Calculated properties

| Formula | Space group | Theory | Result |
|---|---|---|---|
| ScInF₄ | P1̄, triclinic | HSE06 | a-axis lattice constant 5.323 angstrom; unit-cell edge length b 5.822 angstrom; c-axis lattice parameter 7.336 angstrom |
| CaAu2In | Fm-3m | r²SCAN | a-axis lattice constant 6.981 angstrom |